We ran MPB, on r2SCAN+rVV10 on KTlO2 in R-3m (gap: own, wavelength: 2000, height: 400) and found that its least pitch of two waveguides at 2000 nm is 2412 nm.
We ran MPB, on r2SCAN on scheelite-type barium tungstate in I4_1/a (gap: own, wavelength: 2000, height: 400) and found that its least pitch of two waveguides at 2000 nm is 3272 nm.